Computed values

crystal; space group; theory; result
Cr2MnFe; F-43m; r²SCAN; "unscreened intraband plasma energy 2.04 eV; lowest plasmon frequency 15.63 eV; solar absorptance α_s (opaque) 47 %; T_vis of a 10 nm film 16 %; average interband ε₂ between 800 and 2500 nm 26"
LaNiRhIn2; P4/nmm; r²SCAN; "unscreened intraband plasma energy 3.57 eV; smallest principal value of unscreened ħω_p 2.93 eV; lowest plasmon frequency 11.46 eV; localized surface plasmon resonance quality factor −ε_1/ε_2 at 633 nm 0.20; solar absorptance α_s (opaque) 40 %; T_vis of a 10 nm film 27 %"